Simulation summary

monoclinic CdCu₂GeS₂Se₂ (space group C2) by DD-r2SCANH with spin-orbit coupling → calculated band gap 1.06 eV
(0001)-oriented trigonal Hf₄Hg₃N₂Tl surface (space group P3̄m1) by DFT (r2SCAN) → surface energy 0.75 J/m2
tetragonal HfSbY (space group P4/nmm) by DFT (r2SCAN) → magnetic moment 0.00 μB/atom
monoclinic Al₂Cu₂S₃Se (space group C2) by DFT (r2SCAN) → density 3.88 g/cm³, energy above competing phases 5 meV/atom, cohesive energy 4.21 eV/atom